Simulation summary

PBEsol ΔSCF on r²SCAN+rVV10 geometries run on buckled-dimer Si0.5Ge0.5(100)p(2×2) surface without adsorbates, O atom (in O3Ru; bonded to Ru, and to Si and Ge of the surface; one of 2 alike) of reacted RuO4 (split into ORu (on Ge and Si), 2 × O (on Ge and Si) and O (on Si)), surface coverage 0.82 nm⁻² (remark: not checked against measurements; one random arrangement of the alloy; other products may be lower) finished: chemical shift ΔEb of the oxygen 1s binding energy relative to oxygen bonded to ruthenium in RuO4 vapour = -3.96 eV